amorphous InGaZnO4, Zn atom (bonded to 3 O and 1 H; to 4 O without the defect; 1.57 Å from the defect) at an O vacancy holding one H (charge -1; as H on metal; the missing O was bonded to 2 Ga and 1 Zn; nearest metals Zn at 1.6 Å, Ga at 1.8 Å, Ga at 1.9 Å, Zn at 3.2 Å and In at 3.3 Å) by DFT (r2SCAN) (remark: such values missed their lab check; a learned potential made the glass; it may ionize in a larger cell; metals trap two of the electrons, and in HSE06 such forms are almost never as stable as charge +1) -> quadrupole coupling C_Q of ⁶⁷Zn 18.0 MHz, field-gradient asymmetry η 0.51